Calculated properties

Sr3UO6 in P2_1/c | r2SCAN | C46 -5.2 GPa
La4As2PSe in P2/m | r2SCAN+rVV10 | C44 61.0 GPa | C55 60.9 GPa | C66 45.9 GPa | C15 -21.7 GPa | C25 21.3 GPa | C35 -0.2 GPa